Computed values

We ran HSE06 + spin-orbit coupling on hole carriers in antifluorite magnesium plumbide and found that its Seebeck coefficient at 300 K and a carrier concentration of 1e+18 cm⁻³ is -54 μV K⁻¹, its Seebeck coefficient at 300 K and a carrier concentration of 1e+19 cm⁻³ is -52 μV K⁻¹, its Seebeck coefficient at 300 K and a carrier concentration of 1e+20 cm⁻³ is -23 μV K⁻¹ and its Seebeck coefficient at 300 K and a carrier concentration of 1e+21 cm⁻³ is 18 μV K⁻¹.
We ran HSE06 + spin-orbit coupling on free carriers (electrons) in Sr2ZnAsP [Cmc21] and found that its Seebeck coefficient at 300 K and a carrier concentration of 1e+18 cm⁻³ is -317 μV K⁻¹, its Seebeck coefficient at 300 K and a carrier concentration of 1e+19 cm⁻³ is -166 μV K⁻¹, its Seebeck coefficient at 300 K and a carrier concentration of 1e+20 cm⁻³ is -76 μV K⁻¹ and its Seebeck coefficient at 300 K and a carrier concentration of 1e+21 cm⁻³ is -35 μV K⁻¹.
When free carriers (electrons) in Ca5MgSe6 [C2/m] is calculated with r2SCAN + spin-orbit coupling, the Seebeck coefficient at 300 K and a carrier concentration of 1e+18 cm⁻³ is -498 μV K⁻¹, the Seebeck coefficient at 300 K and a carrier concentration of 1e+19 cm⁻³ is -302 μV K⁻¹, the Seebeck coefficient at 300 K and a carrier concentration of 1e+20 cm⁻³ is -127 μV K⁻¹ and the Seebeck coefficient at 300 K and a carrier concentration of 1e+21 cm⁻³ is -29 μV K⁻¹.
We ran HSE06 + spin-orbit coupling on free carriers (electrons) in K2Li(NH2)3 [P42/m] and found that its Seebeck coefficient at 300 K and a carrier concentration of 1e+18 cm⁻³ is -410 μV K⁻¹, its Seebeck coefficient at 300 K and a carrier concentration of 1e+19 cm⁻³ is -219 μV K⁻¹ and its Seebeck coefficient at 300 K and a carrier concentration of 1e+20 cm⁻³ is -72 μV K⁻¹.
We ran r2SCAN + spin-orbit coupling on free carriers (electrons) in monoclinic indium monoselenide [C2/m] and found that its Seebeck coefficient at 300 K and a carrier concentration of 1e+18 cm⁻³ is -421 μV K⁻¹, its Seebeck coefficient at 300 K and a carrier concentration of 1e+19 cm⁻³ is -232 μV K⁻¹, its Seebeck coefficient at 300 K and a carrier concentration of 1e+20 cm⁻³ is -91 μV K⁻¹ and its Seebeck coefficient at 300 K and a carrier concentration of 1e+21 cm⁻³ is -50 μV K⁻¹.
When hole carriers in Cs2PdI2Cl4 [I4/mmm] is calculated with HSE06 + spin-orbit coupling, the Seebeck coefficient at 300 K and a carrier concentration of 1e+18 cm⁻³ is 556 μV K⁻¹, the Seebeck coefficient at 300 K and a carrier concentration of 1e+19 cm⁻³ is 361 μV K⁻¹, the Seebeck coefficient at 300 K and a carrier concentration of 1e+20 cm⁻³ is 192 μV K⁻¹ and the Seebeck coefficient at 300 K and a carrier concentration of 1e+21 cm⁻³ is 85 μV K⁻¹.
When free carriers (electrons) in SrCa2BN3 [P4/mmm] is calculated with HSE06 + spin-orbit coupling, the Seebeck coefficient at 300 K and a carrier concentration of 1e+18 cm⁻³ is -374 μV K⁻¹, the Seebeck coefficient at 300 K and a carrier concentration of 1e+19 cm⁻³ is -186 μV K⁻¹ and the Seebeck coefficient at 300 K and a carrier concentration of 1e+20 cm⁻³ is -56 μV K⁻¹.
We ran r2SCAN + spin-orbit coupling on free carriers (electrons) in Na2ZnGeO4 [Pc] and found that its Seebeck coefficient at 300 K and a carrier concentration of 1e+18 cm⁻³ is -370 μV K⁻¹, its Seebeck coefficient at 300 K and a carrier concentration of 1e+19 cm⁻³ is -182 μV K⁻¹ and its Seebeck coefficient at 300 K and a carrier concentration of 1e+20 cm⁻³ is -54 μV K⁻¹.